First-principles data

Calculations on a neutral Ga vacancy defect (VGa) (next to 6 Ga and 6 Ti) in hexagonal TiNbGaC in P-6m2, no. 187 (32-atom cell, from the pure elements) with r2SCAN yield a defect formation enthalpy ΔHf of 2.83 eV.
With SevenNet-l3i5 (machine-learned potential), we obtain for orthorhombic Mg2CdAg3Cu2 in C222, no. 21 a polycrystalline transverse sound velocity of 1.589 km s⁻¹ and a θD^el of 208.3 K.
Calculations on BeCd2ZnS4 in R3m with PET-OMat-S (machine-learned potential) (remark: without LO-TO splitting) yield a highest phonon wavenumber at q = 0 (without LO–TO splitting) of 593 cm^-1.
With BLYP, we obtain for tetragonal SrRhCoSi2 in I-4m2, no. 119 (remark: doubtful: it includes the strain energy of another functional's geometry) an E_f of -0.63 eV/atom.